{"compound": "PuCaO4", "space_group": "R-3m", "method": "r2SCAN meta-GGA", "me* (DOS) [m0]": 4.9, "effective density of states for electrons at T = 300 K [cm⁻³]": 2.7e+20, "energy offset of the next same-spin conduction band [eV]": 0.23, "absolute energy difference between the majority- and minority-spin conduction band edges [eV]": 0.71, "hole effective mass mp* [m0]": 1.8, "hole DOS effective mass [m0]": 1.2}
{"compound": "Al5Ag5SrBa", "space_group": "Amm2", "method": "r2SCAN meta-GGA", "imaginary part of the dielectric constant due to interband transitions at 3 eV": 13, "imaginary part of the dielectric constant due to interband transitions at 5 eV": 4.3}
{"compound": "ZnRh3Y3", "space_group": "Cmcm", "method": "r2SCAN meta-GGA", "volume-normalized absorption cross section of a small nanosphere in water (400–700 nm) [μm²/μm³]": 15, "volume-normalized absorption cross section of a small nanosphere in water (700–1350 nm) [μm²/μm³]": 5.2}
{"compound": "NaMnAs2O7", "space_group": "C2", "method": "r²SCAN+U", "D_calc [g cm⁻³]": 4.21}
{"compound": "Ga2CuTe3I", "space_group": "Cm", "method": "r²SCAN+rVV10", "energy separation between the two highest valence bands [eV]": 0.13}
{"compound": "Ag3MgSr2Sb4", "space_group": "P-4m2", "method": "r²SCAN+rVV10", "imaginary part of the dielectric constant due to interband transitions at 3 eV": 17, "imaginary part of the dielectric constant due to interband transitions at 5 eV": 6.4}
{"compound": "DyCr6Ge6", "space_group": "Amm2", "method": "r2SCAN meta-GGA", "remark": "4f moments left out", "logarithmic derivative of the magnetic moment with respect to volume": 1.63, "bulk modulus (K) [GPa]": 78.4}
{"compound": "Ba2InGa7", "space_group": "P-4m2", "method": "r2SCAN meta-GGA", "second-order elastic constant C11 [GPa]": 83.5, "second-order elastic constant C12 [GPa]": 34.2, "second-order elastic constant C13 [GPa]": 34.8, "second-order elastic constant C33 [GPa]": 93.3, "second-order elastic constant C44 [GPa]": 38.8, "second-order elastic constant C66 [GPa]": 38.7}
{"compound": "Sn6Ir7Sc4", "space_group": "Im-3m", "method": "r2SCAN meta-GGA", "DOS at the Fermi level (SOC included) [per eV per atom]": 0.42}
{"compound": "Ni4Ti2ZrAs4", "space_group": "Pm", "method": "r2SCAN meta-GGA", "second-order elastic constant C11 [GPa]": 219, "second-order elastic constant C12 [GPa]": 101, "second-order elastic constant C13 [GPa]": 96.2, "second-order elastic constant C22 [GPa]": 233, "second-order elastic constant C23 [GPa]": 109, "second-order elastic constant C33 [GPa]": 275}
{"compound": "Ta2Mn4O9", "space_group": "Cc", "method": "r²SCAN+U", "volume [Å³/atom]": 12}
{"compound": "HgBa2O2At2", "space_group": "C2/m", "method": "r²SCAN+rVV10", "energy separation between the two highest valence bands [eV]": 0.05}
{"compound": "Y5BiSb4", "space_group": "Immm", "method": "r²SCAN+rVV10", "reflectivity for light of wavelength 450 nm [%]": 39, "reflectivity for light of wavelength 550 nm [%]": 39, "reflectivity for light of wavelength 633 nm [%]": 40, "reflectivity for light of wavelength 650 nm [%]": 40}
{"compound": "Mn2AgS4", "space_group": "Fd-3m", "method": "r2SCAN meta-GGA", "B0 [GPa]": 79}
{"compound": "Mn4V3Ge", "space_group": "Pmmm", "method": "r2SCAN meta-GGA", "closest V–Mn contact distance [Å]": 2.57, "closest Mn–Ge contact distance [Å]": 2.61}
{"compound": "La2Ni3RuSb4", "space_group": "P-4m2", "system": "99Ru Mössbauer spectrum", "method": "r2SCAN meta-GGA", "isomer shift at Ru nuclei with respect to a metallic Ru absorber [mm/s]": -0.59, "e²qQ for Ru [mm/s]": -0.51, "electric field gradient (EFG) Vzz at ruthenium nuclei [×10²¹ V/m²]": -6.55, "EFG asymmetry parameter η at the Ru site": 0.00}